Computed values

Q: What does MACE-MPA-0 (machine-learned potential) give for PdCo2Si6 [Immm]?
A: The bulk elastic modulus is 164 GPa.

Q: What does MACE-MPA-0 (machine-learned potential) give for ordered IrGe0.125Si0.875 [Cm]?
A: The bulk elastic modulus is 193 GPa.

Task: estimate the PET-MAD-S 1.6 (machine-learned potential) result for Nb2TaVN4 [P3m1].
Answer: bulk elastic modulus 282 GPa

Task: estimate the GFN1-xTB (tight binding) result for ordered MoS0.25Se1.5Te0.25 [Pm] (remark: doubtful: it relaxed to a cell whose proportions differ from the given one's by over 8%).
Answer: bulk elastic modulus 50 GPa

Task: estimate the SevenNet-l3i5 (machine-learned potential) result for SnSi2Ge3 [I-4m2].
Answer: bulk elastic modulus 67 GPa

Task: estimate the SevenNet-l3i5 (machine-learned potential) result for TlIn2P3 [P3m1].
Answer: bulk elastic modulus 50 GPa

Q: What does PBEsol give for Ca3SiS [Imma]?
A: The bulk elastic modulus is 42 GPa.

Q: What does PBE give for AlGa2Sb3 [P3m1]?
A: The bulk elastic modulus is 46 GPa.